Simulation summary

We ran GW (G0W0@r2SCAN) on orthorhombic KNaPtS$_{2}$ [Cmc2$_{1}$] (start: r²SCAN) and found that its theoretical band gap E$_{g}$ is 2.87 eV.